hydrogen interstitial in melt-quenched amorphous InGaZnO4 (270 K/ps), sample #4 (168 atoms), Fermi level at the CBM, relative to ½H2 | HISS (remark: a learned potential made the glass; the activation energy is too high, to judge by measurements) | combined formation (lowest) and long-range migration energy, E_f + Eb, in the +1 charge state: 0.54 eV
a-SiO2 (4.1 OH/nm²), reaction O-H* + Hf(NMe2)4 → O-Hf(NMe2)3* + HNMe2 (Hf(NMe2)4 = tetrakis(dimethylamido)hafnium) at a full inhibitor layer of benzotriazole (bound by benzotriazole + OH* → C6H4N3* + H2O; 2.1 per nm²), 1.45 nm² supercell, gas pressure 10 Pa | transition-state theory on HSE06-D3(BJ)//r2SCAN+rVV10 (remark: not checked against measurements; one patch of a glass that a learned potential made; the slab has a lower form; with estimated vibrations) | log10 of net reaction events per site per second at 150 °C, disregarding competing reactions: -2.5 | log10 of net reaction events per site per second at 250 °C, disregarding competing reactions: -2.9 | log10 of net reaction events per site per second at 350 °C, disregarding competing reactions: -3.2